Calculated properties

- MgCo6Ge6 (space group P6/mmm): r²SCAN CIELAB b* 5
- ordered Ni3In0.5Al0.5 (space group P4/mmm): r²SCAN CIELAB b* 8